Compound	System	Functional	Remark	ΔE_a,app (covered − clean), with gas-phase reference states [eV]
H2O2* dissociation to OOH* and H* on the Ir(111) surface with 1.9 preadsorbed EtCp ligands per nm²	cell cross-section 1.61 nm^2	optB88-vdW//rev-vdW-DF2	the same calculation in rev-vdW-DF2 missed its lab check on clean surfaces' barriers; it binds differently on the clean surface; the clean surface's cell may differ in width	-0.28